Simulation summary

r2SCAN meta-GGA predicts that B<sub>2</sub>NP [Pmn2<sub>1</sub>, #31] (under an applied pressure of 9 GPa) (remark: without LO-TO splitting) has a highest-frequency Γ mode without LO–TO splitting of 1031 cm^-1.

MACE-MPA-0 (machine-learned potential) predicts that Sc3Te2Se [P-3m1] (-3% uniaxial strain along [0001]) (remark: without LO-TO splitting) has a highest-frequency Γ mode without LO–TO splitting of 199 cm^-1.